DFT results

Crystal & Symmetry & System & Functional & Result \\
\hline
NbSnS2Se2 & P-3m1 & - & PBEsol+DMFT & largest long-lived d-shell local moment in the paramagnetic state 0.198 μ_B; instantaneous d-shell moment (maximum over sites) 1.711 μ_B; mass enhancement factor 1.153 \\
L12 PtFe3 & - & biaxially strained by +1.5% in the (111) plane & PBEsol+DMFT & largest long-lived d-shell local moment in the paramagnetic state 2.285 μ_B; instantaneous d-shell moment (maximum over sites) 2.647 μ_B \\
L12-ordered Pt3Co & - & biaxially strained by +3% in the (001) plane, cell otherwise fixed & PBEsol+DMFT & largest long-lived d-shell local moment in the paramagnetic state 1.849 μ_B; instantaneous d-shell moment (maximum over sites) 2.016 μ_B \\
CuNiSb2 & P-3m1 & - & PBEsol+DMFT & largest long-lived d-shell local moment in the paramagnetic state 0.044 μ_B; instantaneous d-shell moment (maximum over sites) 0.958 μ_B; mass enhancement factor 1.093 \\
MoNbN & P4/nmm & - & PBEsol+DMFT & largest long-lived d-shell local moment in the paramagnetic state 0.063 μ_B; instantaneous d-shell moment (maximum over sites) 1.724 μ_B; mass enhancement factor 1.099 \\
L12 PtMn3 & - & - & PBEsol+DMFT & largest long-lived d-shell local moment in the paramagnetic state 3.771 μ_B; instantaneous d-shell moment (maximum over sites) 3.888 μ_B \\
nickel diselenide & P-3m1 & biaxially strained by +1.2% in the (0001) plane & PBEsol+DMFT & largest long-lived d-shell local moment in the paramagnetic state 0.083 μ_B; instantaneous d-shell moment (maximum over sites) 1.083 μ_B; mass enhancement factor 1.159 \\
ZrNbCN & P4/mmm & - & PBEsol+DMFT & largest long-lived d-shell local moment in the paramagnetic state 0.059 μ_B; instantaneous d-shell moment (maximum over sites) 1.648 μ_B; mass enhancement factor 1.062 \\
Ni2SmP2 & Fmmm & biaxially strained by +2% in the (001) plane & PBEsol+DMFT & largest long-lived d-shell local moment in the paramagnetic state 0.022 μ_B; instantaneous d-shell moment (maximum over sites) 0.973 μ_B; mass enhancement factor 1.159 \\
AlTiO3 & R-3 & - & PBEsol+DMFT & largest long-lived d-shell local moment in the paramagnetic state 0.623 μ_B; instantaneous d-shell moment (maximum over sites) 1.361 μ_B; mass enhancement factor 2.178 \\
ZnNiLu2 & Amm2 & - & PBEsol+DMFT & largest long-lived d-shell local moment in the paramagnetic state 0.030 μ_B; instantaneous d-shell moment (maximum over sites) 1.004 μ_B; mass enhancement factor 1.044 \\
Cu4CdCaO6 & Pmm2 & biaxially strained by -1.5% in the (100) plane & PBEsol+DMFT & largest long-lived d-shell local moment in the paramagnetic state 0.834 μ_B; instantaneous d-shell moment (maximum over sites) 0.935 μ_B \\
Ga2CuTi2Zr & I4/mmm & - & PBEsol+DMFT & largest long-lived d-shell local moment in the paramagnetic state 0.289 μ_B; instantaneous d-shell moment (maximum over sites) 1.669 μ_B; mass enhancement factor 1.191 \\
iron tetranitride & P-1 & biaxially strained by -3% in the (001) plane, cell otherwise fixed & PBEsol+DMFT & largest long-lived d-shell local moment in the paramagnetic state 0.193 μ_B; instantaneous d-shell moment (maximum over sites) 1.322 μ_B; mass enhancement factor 1.352 \\
MoHfSi2C4 & P3m1 & biaxially strained by +2% in the (0001) plane & PBEsol+DMFT & largest long-lived d-shell local moment in the paramagnetic state 0.268 μ_B; instantaneous d-shell moment (maximum over sites) 1.746 μ_B; mass enhancement factor 1.204 \\
Sn2TiS3Se3 & P3m1 & - & PBEsol+DMFT & largest long-lived d-shell local moment in the paramagnetic state 0.000 μ_B; instantaneous d-shell moment (maximum over sites) 1.430 μ_B \\
D019 Co3W & P63/mmc & under uniaxial strain of -1% in the [0001] direction & PBEsol+DMFT & largest long-lived d-shell local moment in the paramagnetic state 0.224 μ_B; instantaneous d-shell moment (maximum over sites) 1.460 μ_B; mass enhancement factor 1.503 \\
MoPbF6 & R-3 & - & PBEsol+DMFT & largest long-lived d-shell local moment in the paramagnetic state 1.884 μ_B; instantaneous d-shell moment (maximum over sites) 2.112 μ_B \\
Rh2PtNiAl4 & R-3m & - & PBEsol+DMFT & largest long-lived d-shell local moment in the paramagnetic state 0.136 μ_B; instantaneous d-shell moment (maximum over sites) 1.100 μ_B; mass enhancement factor 1.171 \\
HfZrNb2Ge2 & I4mm & - & PBEsol+DMFT & largest long-lived d-shell local moment in the paramagnetic state 0.071 μ_B; instantaneous d-shell moment (maximum over sites) 1.710 μ_B; mass enhancement factor 1.050 \\
Pd4S & P-421c & +3.6% uniaxial strain along [100] & PBEsol+DMFT & largest long-lived d-shell local moment in the paramagnetic state 0.033 μ_B; instantaneous d-shell moment (maximum over sites) 0.716 μ_B; mass enhancement factor 1.095 \\
NiCu2 & Cmcm & - & PBEsol+DMFT & largest long-lived d-shell local moment in the paramagnetic state 0.172 μ_B; instantaneous d-shell moment (maximum over sites) 0.974 μ_B; mass enhancement factor 1.558 \\
SnAgPdHf & F-43m & - & PBEsol+DMFT & largest long-lived d-shell local moment in the paramagnetic state 0.008 μ_B; instantaneous d-shell moment (maximum over sites) 0.733 μ_B; mass enhancement factor 1.004 \\
CrB-type nickel monoboride & - & - & PBEsol+DMFT & largest long-lived d-shell local moment in the paramagnetic state 0.015 μ_B; instantaneous d-shell moment (maximum over sites) 1.054 μ_B; mass enhancement factor 1.167 \\